According to DFT-r2SCAN, orthorhombic CaRhIn4 [Pmma, No. 51] has a mean net atomic charge of Ca from Bader analysis of 1.38 e, a mean net atomic charge of Rh from Bader analysis of -1.10 e and a mean net atomic charge of In from Bader analysis of -0.07 e.

At the r2SCAN+rVV10 level, triclinic C12H12Cl4N10Zn [P-1, No. 2] shows a mean net atomic charge of Zn from Bader analysis of 1.16 e, a mean net atomic charge of C from Bader analysis of 0.35 e, a mean net atomic charge of N from Bader analysis of -0.59 e, a mean net atomic charge of H from Bader analysis of 0.28 e and a mean net atomic charge of Cl from Bader analysis of -0.69 e.

At the DFT-r2SCAN level, Cu3Au-type TiPt3 shows a mean net atomic charge of Ti from Bader analysis of 1.70 e and a mean net atomic charge of Pt from Bader analysis of -0.57 e.

At the DFT-r2SCAN level, orthorhombic Fe4B3 [Pnma, No. 62] shows a mean net atomic charge of Fe from Bader analysis of 0.46 e and a mean net atomic charge of B from Bader analysis of -0.61 e.

At the DFT-r2SCAN level, orthorhombic CaSc5Pt6 [Cmmm, No. 65] shows a mean net atomic charge of Ca from Bader analysis of 1.34 e, a mean net atomic charge of Sc from Bader analysis of 1.68 e and a mean net atomic charge of Pt from Bader analysis of -1.62 e.

According to DFT-r2SCAN, monoclinic BaAlB4O8(OH)·H2O [C2/c, No. 15] has a mean net atomic charge of Ba from Bader analysis of 1.70 e, a mean net atomic charge of Al from Bader analysis of 2.59 e, a mean net atomic charge of H from Bader analysis of 0.63 e, a mean net atomic charge of B from Bader analysis of 2.42 e and a mean net atomic charge of O from Bader analysis of -1.59 e.

According to DFT-r2SCAN, rhombohedral Co2IrAl4 [R-3m, No. 166] has a mean net atomic charge of Co from Bader analysis of -2.17 e, a mean net atomic charge of Ir from Bader analysis of -3.35 e and a mean net atomic charge of Al from Bader analysis of 1.92 e.

At the DFT-r2SCAN level, orthorhombic Pt7InB2 [C222, No. 21] shows a mean net atomic charge of Pt from Bader analysis of -0.30 e, a mean net atomic charge of In from Bader analysis of 1.14 e and a mean net atomic charge of B from Bader analysis of 0.47 e.

According to r2SCAN+rVV10, cubic Ba6Ga2NF [Fm-3m, No. 225] has a mean net atomic charge of Ba from Bader analysis of 1.09 e, a mean net atomic charge of Ga from Bader analysis of -1.90 e, a mean net atomic charge of N from Bader analysis of -1.86 e and a mean net atomic charge of F from Bader analysis of -0.90 e.

At the DFT-r2SCAN level, cubic CaMg13 [Fm-3c, No. 226] shows a mean net atomic charge of Ca from Bader analysis of 1.41 e.

According to r2SCAN+rVV10, Sr2ScZrAs4 [P2/m] has a mean net atomic charge of Sr from Bader analysis of 1.39 e, a mean net atomic charge of Sc from Bader analysis of 1.68 e, a mean net atomic charge of Zr from Bader analysis of 1.83 e and a mean net atomic charge of As from Bader analysis of -1.57 e.

At the DFT-r2SCAN level, orthorhombic Nd6N3S4Cl [Pnma, No. 62] shows a mean net atomic charge of Nd from Bader analysis of 1.92 e, a mean net atomic charge of N from Bader analysis of -1.74 e, a mean net atomic charge of S from Bader analysis of -1.35 e and a mean net atomic charge of Cl from Bader analysis of -0.84 e.

At the DFT-r2SCAN level, tetragonal Ru2ZrIn [P4/mmm, No. 123] shows a mean net atomic charge of Ru from Bader analysis of -0.98 e, a mean net atomic charge of Zr from Bader analysis of 1.60 e and a mean net atomic charge of In from Bader analysis of 0.36 e.

At the r2SCAN+rVV10 level, tetragonal SrAg2BiSb [P4/nmm, No. 129] shows a mean net atomic charge of Sr from Bader analysis of 1.45 e, a mean net atomic charge of Ag from Bader analysis of -0.28 e, a mean net atomic charge of Bi from Bader analysis of -0.20 e and a mean net atomic charge of Sb from Bader analysis of -0.69 e.

At the DFT-r2SCAN level, La3Mg3In8 [Immm] shows a mean net atomic charge of La from Bader analysis of 1.31 e, a mean net atomic charge of Mg from Bader analysis of 1.16 e and a mean net atomic charge of In from Bader analysis of -0.93 e.

At the DFT-r2SCAN level, TlGaCr2O8 [P-3m1] shows a mean net atomic charge of Tl from Bader analysis of 0.93 e, a mean net atomic charge of Ga from Bader analysis of 2.13 e, a mean net atomic charge of Cr from Bader analysis of 2.22 e and a mean net atomic charge of O from Bader analysis of -0.94 e.

At the DFT-r2SCAN level, orthorhombic Ti6NbRh5 [Immm, No. 71] shows a mean net atomic charge of Ti from Bader analysis of 1.35 e, a mean net atomic charge of Nb from Bader analysis of -0.39 e and a mean net atomic charge of Rh from Bader analysis of -1.54 e.

According to r2SCAN+rVV10, LiTl3Br4 [Pmn21] has a mean net atomic charge of Li from Bader analysis of 0.90 e, a mean net atomic charge of Tl from Bader analysis of 0.66 e and a mean net atomic charge of Br from Bader analysis of -0.72 e.

At the DFT-r2SCAN level, gamma-bismuth tin oxide shows a mean net atomic charge of Bi from Bader analysis of 2.00 e, a mean net atomic charge of Sn from Bader analysis of 2.58 e and a mean net atomic charge of O from Bader analysis of -1.31 e.

At the DFT-r2SCAN level, monoclinic CsGaCr2O8 [C2/m, No. 12] shows a mean net atomic charge of Cs from Bader analysis of 0.93 e, a mean net atomic charge of Ga from Bader analysis of 2.10 e, a mean net atomic charge of Cr from Bader analysis of 2.22 e and a mean net atomic charge of O from Bader analysis of -0.93 e.

According to DFT-r2SCAN, cubic Ba2GaRuO6 [Fm-3m, No. 225] has a mean net atomic charge of Ba from Bader analysis of 1.59 e, a mean net atomic charge of Ga from Bader analysis of 2.02 e, a mean net atomic charge of Ru from Bader analysis of 2.07 e and a mean net atomic charge of O from Bader analysis of -1.21 e.

According to DFT-r2SCAN, monoclinic K3LuV2O8 [P2_1/m, No. 11] has a mean net atomic charge of K from Bader analysis of 0.86 e, a mean net atomic charge of Lu from Bader analysis of 2.27 e, a mean net atomic charge of V from Bader analysis of 2.24 e and a mean net atomic charge of O from Bader analysis of -1.17 e.

At the DFT-r2SCAN level, monoclinic La2Ru2CP2 [C2/m, No. 12] shows a mean net atomic charge of La from Bader analysis of 1.55 e, a mean net atomic charge of Ru from Bader analysis of -0.07 e, a mean net atomic charge of C from Bader analysis of -1.14 e and a mean net atomic charge of P from Bader analysis of -0.91 e.

At the DFT-r2SCAN level, monoclinic Ta2CrMn8Al [Cm, No. 8] shows a mean net atomic charge of Ta from Bader analysis of 0.60 e, a mean net atomic charge of Cr from Bader analysis of 0.42 e, a mean net atomic charge of Mn from Bader analysis of -0.30 e and a mean net atomic charge of Al from Bader analysis of 0.76 e.